First-principles data

We ran r²SCAN on LaSi<sub>2</sub> (lanthanum disilicide) [P6/mmm, No. 191] and found that its total magnetic moment per atom is 0.0 Bohr magnetons per atom.
When BaPb<sub>2</sub>S<sub>3</sub> [Immm, No. 71] is calculated with r²SCAN+rVV10, the total magnetic moment per atom is 0.0 Bohr magnetons per atom.